DFT results

formula, space group, method, result
La4Rh3Pt, Pmm2, r²SCAN, La-5d N(EF) per eV per La atom 0.46; La-4f N(EF) per eV per La atom 0.048; Rh-4d N(EF) per eV per Rh atom 0.14; Pt-5d N(EF) per eV per Pt atom 0.066
TiBi, "P6_3/mmc, No. 194", r²SCAN, real part ε1 of the complex permittivity for 633 nm light 8.8; imaginary part of the relative permittivity at 633 nm 18